An ordered monolayer of the amine C10H6F17N (R-NH2 → RNH2*, R = 1H,1H,2H,2H-perfluorodecyl) on bare (110)-oriented RuAl surface (grafting density 3.19 molecules/nm², 2 per simulation cell) was studied in rev-vdW-DF2 (remark: this kind of calculation missed its lab check; r2SCAN+rVV10's magnetism here may be an artefact; such tilts were far too large), where its mean chain tilt from the substrate normal equals 35 degrees.